Simulation summary

When monoclinic MnAmTeO6 (C2/c, #15) is calculated with r²SCAN+U, the magnetisation is 0.98 T. When monoclinic intermetallic Ti4Fe2Ga5 (P2/m, #10) is calculated with DFT (r2SCAN), the magnetisation is 0.077 T and the spin polarisation at Fermi level is 19 %. We ran r²SCAN+rVV10 on monoclinic CaCuMnTe3 (calcium copper manganese telluride) (P21/m, #11) and found that its magnetisation is 0.32 T and its spin polarisation at Fermi level is 62 %. When monoclinic Rb3U2TiS6 (rubidium uranium titanium sulfide) (C2/m, #12) is calculated with r²SCAN+rVV10, the magnetisation is 0.26 T and the spin polarisation at Fermi level is 100 %. We ran DFT (r2SCAN) on tetragonal Mn3Ge5 (manganese germanide) (P-4n2, #118) and found that its magnetisation is 0.003 T and its spin polarisation at Fermi level is 3 %. When monoclinic RbBaMnS4 (rubidium barium manganese sulfide) (P21/m, #11) is calculated with r²SCAN+rVV10, the magnetisation is 0.12 T. We ran DFT (r2SCAN) on tetragonal intermetallic NiRh3Ir12 (P4/mmm, #123) and found that its magnetisation is 0.11 T and its spin polarisation at Fermi level is 2 %. When Bi2CdNpO8 (Cmmm) is calculated with DFT (r2SCAN), the magnetisation is 0.073 T and the spin polarisation at Fermi level is 24 %. When monoclinic EuMoH5 (europium molybdenum hydride) (P21/m, #11) is calculated with DFT (r2SCAN), the magnetisation is 1.19 T and the spin polarisation at Fermi level is 99 %. When rhombohedral intermetallic MnRh3Zn3 (R-3m, #166) is calculated with DFT (r2SCAN), the magnetisation is 0.48 T and the spin polarisation at Fermi level is 35 %. We ran r²SCAN+rVV10 on rhombohedral K4UNp3S8 (potassium uranium neptunium sulfide) (R-3m, #166) and found that its magnetisation is 0.41 T and its spin polarisation at Fermi level is 100 %. When K3Be2F8 (R-3m) is calculated with DFT (r2SCAN), the magnetisation is 0.064 T and the spin polarisation at Fermi level is -100 %. When Li2EuSi (Pmmn) is calculated with DFT (r2SCAN), the magnetisation is 0.94 T and the spin polarisation at Fermi level is 92 %. We ran r²SCAN+U on tetragonal CrRhSbO6 (P42nm, #102) and found that its magnetisation is 0.24 T. When monoclinic Zn4CrSe5 (zinc chromium selenide) (Cm, #8) is calculated with DFT (r2SCAN), the magnetisation is 0.20 T and the spin polarisation at Fermi level is 100 %. When monoclinic RbPuCl5 (rubidium plutonium chloride) (C2/c, #15) is calculated with r²SCAN+U, the magnetisation is 0.19 T. We ran DFT (r2SCAN) on monoclinic Fe5As (iron arsenide) (C2/m, #12) and found that its magnetisation is 2.13 T and its spin polarisation at Fermi level is -38 %. When Li5AmO6 (C2/m) is calculated with DFT (r2SCAN), the magnetisation is 0.21 T. We ran r²SCAN+rVV10 on rhombohedral Rb4Ce3UTe8 (rubidium cerium uranium telluride) (R-3m, #166) and found that its magnetisation is 0.11 T. We ran DFT (r2SCAN) on K6TcF12 (P-1) and found that its magnetisation is 0.098 T. When monoclinic Ag3RuBr7 (silver ruthenium bromide) (Cm, #8) is calculated with r²SCAN+rVV10, the magnetisation is 0.081 T and the spin polarisation at Fermi level is -82 %. We ran r²SCAN+U on Fe4O3F5 (P-1) and found that its magnetisation is 0.086 T. We ran r²SCAN+rVV10 on Ce3Au3Sb4 (I-43d) and found that its magnetisation is 0.045 T. When orthorhombic Ba2AgPuS5 (barium silver plutonium sulfide) (Cmc21, #36) is calculated with r²SCAN+rVV10, the magnetisation is 0.18 T and the spin polarisation at Fermi level is 49 %. When orthorhombic PuICl2 (Cmcm, #63) is calculated with r²SCAN+rVV10, the magnetisation is 0.54 T. We ran DFT (r2SCAN) on Hf5Co4Rh (P4/mmm) and found that its magnetisation is 0.33 T and its spin polarisation at Fermi level is 49 %. We ran r²SCAN+rVV10 on monoclinic GdPuCl6 (gadolinium plutonium chloride) (C2, #5) and found that its magnetisation is 0.093 T. When triclinic intermetallic Ni7Rh2Cu (P-1, #2) is calculated with DFT (r2SCAN), the magnetisation is 0.71 T and the spin polarisation at Fermi level is -68 %. When tetragonal intermetallic LaScSn (I4/mmm, #139) is calculated with DFT (r2SCAN), the magnetisation is 0.13 T and the spin polarisation at Fermi level is 68 %. When tetragonal Mg6MnCrO8 (magnesium manganese chromium oxide) (P4/mmm, #123) is calculated with r²SCAN+U, the magnetisation is 0.67 T and the spin polarisation at Fermi level is 100 %. We ran DFT (r2SCAN) on Li8YO6 (R-3) and found that its magnetisation is 0.082 T and its spin polarisation at Fermi level is -99 %. We ran r²SCAN+U on monoclinic Ca3Fe2Ga2O10 (calcium iron gallium oxide) (Pc, #7) and found that its magnetisation is 0.44 T.